Calculations on the initial uptake of trichloro(cyclopentadienyl)hafnium after the inhibitor aniline (100 Pa; a layer with a one-molecule gap in each cell wherever it stays) on bare W(110) vs. amorphous Si3N4 (4.3 nm⁻² NH2, 4.3 nm⁻² NH) (precursor pressure at the surface 10 Pa) with transition-state theory on rev-vdW-DF2//r2SCAN+rVV10 (no better than guessing on published processes) (remark: this method missed its lab check on sticking probabilities; first steps on ideal surfaces, not a film's selectivity; one patch of a glass that a learned potential made; the slab has a lower form; this approach missed its lab check on selectivity; uptake on W(110) may be too high) yield a log10 of the uptake selectivity for W(110) over Si3N4 (ratio of rates) at 150 °C of 2.1, a log10 of the uptake selectivity for W(110) over Si3N4 (ratio of rates) at 250 °C of 3.0 and a log10 of the uptake selectivity for W(110) over Si3N4 (ratio of rates) at 350 °C of 3.7.